* ordered Si0.5Ge0.5 [P6_3/mmc], at 4 GPa: DFT-r2SCAN cell volume per atom 17.0 Å^3/atom
* ordered CdS0.875Se0.125 [P3m1], +4.5% uniaxial strain along [1-100]: Stillinger-Weber (force field) cell volume per atom 25.8 Å^3/atom
* MnSiO4 [Cmmm], -0.5% biaxial strain in the (001) plane: DFT-PBE cell volume per atom 8.7 Å^3/atom
* AlInAsSb [Ima2], Ima2 order: DFT-PBEsol cell volume per atom 28.5 Å^3/atom
* BiFeZr2Te2 [P-4m2], +1.5% biaxial strain in the (001) plane: DFT-PBEsol cell volume per atom 22.5 Å^3/atom
* SnHfCd2O6 [I4mm], at 6 GPa: DFT (LDA) cell volume per atom 12.8 Å^3/atom
* SnCuAg2 [Pmn2_1], -1.5% biaxial strain in the (001) plane: DFT-r2SCAN cell volume per atom 17.1 Å^3/atom
* BaCa2Ti3O9 [Cmmm], at 3 GPa: DFT-PBE cell volume per atom 12.0 Å^3/atom
* AgCo3 [I4/mmm], spins ferromagnetic: DFT-PBE cell volume per atom 12.6 Å^3/atom
* VTiO4 [P-42_1m], +1.5% biaxial strain in the (001) plane: CHGNet 0.3.0 (machine-learned potential) cell volume per atom 10.6 Å^3/atom
* HgPbS2 [R-3m], at 4 GPa: PET-OMAD-S (machine-learned potential) cell volume per atom 21.5 Å^3/atom
* Cd7SSe2Te4 [Cm]: Stillinger-Weber (force field) cell volume per atom 30.7 Å^3/atom